Computed values

With PET-MAD-S 1.6+D3(BJ) (machine-learned potential), we obtain for cubic KCdF3 (space group Pm-3m) a ΔE_f of -2.72 eV/atom.
Calculations on Cd3Zn2Se4Te (space group No. 160) with optB88-vdW (remark: doubtful: it includes the strain energy of another functional's geometry) yield a ΔE_f of -0.55 eV/atom.
With MS-PBEl, we obtain for intermetallic Nb2Ti4Ta3 (space group No. 164) (remark: doubtful: it includes the strain energy of another functional's geometry) a ΔE_f of 0.09 eV/atom.
Calculations on Ge3SbO4F3 (space group R3) with r²SCAN (remark: doubtful: it includes the strain energy of another functional's geometry) yield a ΔE_f of -1.62 eV/atom.